At the DFT (r2SCAN) level, a Zn atom (bonded to 3 O; to 4 O without the defect; 2.99 Å from the defect) at an O vacancy holding two H (charge +2; as one H on metal and a hydroxyl; the missing O was bonded to 3 In and 1 Zn; nearest metals In at 2.2 Å, In at 2.4 Å, Zn at 2.5 Å, In at 3.1 Å and In at 3.2 Å) in amorphous In-Ga-Zn oxide (In:Ga:Zn = 1:3:6) (remark: such values missed their lab check; a learned potential made the glass) shows a ⁶⁷Zn quadrupolar coupling constant C_Q of 52.6 MHz and a ηQ of 0.40.